Computed values

Compound; Symmetry; Case; Functional; Remark; Result
surface reaction *HCl → *Cl + *H on the Mo(110) surface already carrying 5.3 chlorine atoms per nm²; -; slab cell with a surface area of 1.12 nm²; harmonic transition-state theory on rev-vdW-DF2; "this method missed its lab check on clean surfaces' barriers; any barrier to entering the layer is left out; the saddle is mainly another motion than the bond's breaking"; log10 of the reaction probability per collision from the gas (300 °C, if the layer doesn't block it) -1.1
wurtzite GaN with Zn on 4.17% of the cation sites and Si on 4.17% of the cation sites; -; stress-free, one quasi-random Ga44Zn2Si2N48 cell; r2SCAN+rVV10; -; "volume per cation site 22.45 Å³; c/a ratio 1.630; mean internal parameter u 0.3765"
reaction HfCl4(C2H4)(g) → HfCl4(g) + C2H4(g); -; -; PBE0-D3(BJ)//ωB97X-D3(BJ); not checked against measurements; bond dissociation energy at 0 K 0.21 eV
a-SiO2 on (-201)-oriented β-Ga2O3; -; mean line of the regular O atoms inside the amorphous SiO2 in a stack; PBEsol on HSE06 geometries; one small model of the interface; standard deviation over atoms of the initial-state O 1s shift 0.19 eV
gas-phase reaction e + P(OH) → P⁺ + OH + 2e; -; -; B2GP-PLYP-D3(BJ)//ωB97X-D3(BJ); not checked against measurements; thermochemical threshold energy at 0 K 14.05 eV
V_N defect in the interface region of Si3N4 on Si(001); -; 0.1 Å into the Si from interface 1, Si coordination 3; HSE06 hybrid DFT; "one site in one model; this method missed its lab check"; isotropic Si-29 hyperfine coupling of the atom with the most spin (charge state 0) -227.0 MHz
the aqueous cleavage of the Si-C bond of Si(OSiH3)(OH)2-CH3 (a cluster model of a low-k organosilicate) by HF; -; 3 further explicit waters, etchant at 1 mol/L, associative path; PBE0-D3(BJ)/SMD//B3LYP-D4; "this method missed its lab check; the change with temperature is unreliable"; log10 of the Eyring rate per bond in s⁻¹ (80 °C, 1 mol/L of etchant) -12.5
amorphous MoO3 slab with a surface OH density of 4.1 per nm², modeling the native oxide on molybdenum; -; reaction OH* + BuSH → SBu* + H2O (BuSH = butanethiol), in-plane cell area 1.46 nm²; r2SCAN+rVV10; one patch of a glass that a learned potential made; "H-O distance at the transition state (a bond that the reaction forms) 1.14 Å; Mo-S distance at the transition state (a bond that the reaction forms) 2.53 Å; S-H distance at the transition state (a bond that the reaction breaks) 1.72 Å; lower bound on the transition state's imaginary frequency 223 cm-1"
an isolated pair of neutral Au and Bi atoms; -; lowest electronic state found, head-on collision, by centre-of-mass energy; scalar-relativistic MP2; "not checked against measurements; lacks spin-orbit coupling, which matters here"; "distance of closest approach (at 1 eV) 2.048 Å; distance of closest approach (at 3 eV) 1.962 Å; distance of closest approach (at 10 eV) 1.797 Å; distance of closest approach (at 30 eV) 1.588 Å; distance of closest approach (at 100 eV) 1.326 Å"
InGaZnO4; P2/m; scandium-for-gallium substitution (Sc_Ga), ordered cation arrangement, most stable geometry at each charge q; HSE06 hybrid DFT; not checked against measurements; "relaxation volume (charge 0) 6.1 Å³; slope of the formation energy with tensile biaxial strain in the (001) plane (charge 0) -36 meV/%; slope of the formation energy with tensile strain under uniaxial stress along [100] (charge 0) 0 meV/%"
(110) Cu surface; Fm-3m; topmost Cu site, optimized 1×1 slab, 16.4 Å thick, cut between layers with spacing d = 1.26 Å; r2SCAN meta-GGA; -; "outward displacement from the bulk site -0.10 Å; lateral displacement from the bulk site 0.00 Å; Bader charge 0.00 e; shortest Cu-Cu distance 2.446 Å"
MoSi2; I4/mmm; suspended (110)-oriented film, 1.81 nm in thickness,, 8 monolayers, 300 K, transport along [1-1-1], projected onto atomic spheres; r2SCAN meta-GGA; -; "share of the ballistic conductance (layer 1 from the top, Mo/Si) 33.5 %; share of the ballistic conductance (layer 2 from the top, Mo/Si) 6.5 %; share of the ballistic conductance (layer 3 from the top, Mo/Si) 5.5 %; share of the ballistic conductance (layer 4 from the top, Mo/Si) 4.8 %; share of the ballistic conductance (layer 5 from the top, Mo/Si) 4.8 %; share of the ballistic conductance (layer 6 from the top, Mo/Si) 5.4 %"